Formula & Method & Remark & Adsorption energy at the most favorable site (isolated-atom reference, positive if exothermic) [eV] & ΔE vs a pristine-sheet adatom (deepest site) [eV] \\
\hline
one S atom on a free-standing hexagonal BN monolayer with one N atom and its three nearest neighbours removed and the 6 atoms at the pore edge replaced by O & RPBE-D3(0) on r2SCAN+rVV10 geometries & barely checked against measurements & 0.20 & 0.53 \\